{"formula": "Ru(0001) (bare) versus SiOCH, represented by methylated amorphous SiO2 with 2.8 Si–CH3 and 1.4 OH per nm²", "case": "initial uptake of tricarbonyl(trimethylenemethane)ruthenium after the inhibitor C6H6 (100 Pa; a full layer wherever it stays), precursor gas at 10 Pa", "xc": "transition-state theory on r²SCAN+rVV10 (no better than guessing on published processes)", "remark": "this method missed its lab check on sticking probabilities; first steps on ideal surfaces, not a film's selectivity; one patch of a glass that a learned potential made; the slab may have a lower form; this approach missed its lab check on selectivity; uptake on Ru(0001) is rough; uptake on SiOCH may be too low", "log10 of the uptake selectivity for Ru(0001) over SiOCH (ratio of rates) at 150 °C": -4.7}